DFT results

According to HSE12, TiMnCoSn (space group F-43m) has a calculated minimum direct energy gap of 1.853 eV.
According to GGA-PBEsol, tetragonal LaGaAl3 (space group No. 107) (remark: without LO-TO splitting) has an ω_max(Γ) of 345 cm⁻¹.
At the GGA-PBEsol level, Be2Zn3S4Se (space group I-4m2) shows a lowest zone-center optical phonon frequency (negative if imaginary) of 71.99 cm⁻¹, a direction-averaged optical dielectric constant of 5.967, a n_avg (long-wavelength limit, mean over directions) of 2.443 and a n_e − n_o of 0.017.
At the HSE06 level, monoclinic ordered TaNbVAs0.5P2.5 (space group No. 8) shows a density of states N(E) averaged over approximately E_F ± 0.4 eV of 0.212 states/eV per atom.